Formula  Symmetry  Theory  Remark  Result
Mn₄FeGe  Cmmm  GGA-PBEsol  doubtful  average DOS within approximately ±0.2 eV of the Fermi level 0.992 states/eV per atom; near-E_F spin polarization -9.09 %; maximum site-projected spin moment 2.241 μB
SnS  Pm3̄m  GGA-PBEsol  -  average DOS within approximately ±0.2 eV of the Fermi level 0.511 states/eV per atom; mean Fermi speed 6.615 10⁵ m/s
Ta₅V₂  R3̄m  r²SCAN  -  average DOS within approximately ±0.2 eV of the Fermi level 1.440 states/eV per atom
CeGd₂In₃  P4/mmm  HISS  -  average DOS within approximately ±0.2 eV of the Fermi level 0.521 states/eV per atom; near-E_F spin polarization 39.39 %; maximum site-projected spin moment 7.352 μB